Computed values

| compound | symmetry | functional | E<sub>form</sub> [eV/atom] |
|---|---|---|---|
| monoclinic CK<sub>2</sub>S<sub>3</sub> | C2/m, monoclinic | DFT-r2SCAN | -0.68 |